HSE06@PBE gives Y2GeSiO7 (Cm) (-0.75% biaxial strain in the (010) plane) a calculated smallest direct gap of 6.195 eV.
DFT-PBEsol gives Ge2SiN4 (Cc) (-1.5% biaxial strain in the (100) plane) (remark: doubtful) a hole eff. mass (directional harmonic avg.) of 1.259 m_0 and an elastic strain energy of 6.387 meV/atom.
revTPSS predicts that VCuCl2F (C2/m) has a magnetization M of 0.0 μB/atom.
DFT (r2SCAN) gives Li2TaNbO6 (Fm-3m) (at 5 GPa) a calculated bandgap of 2.5 eV.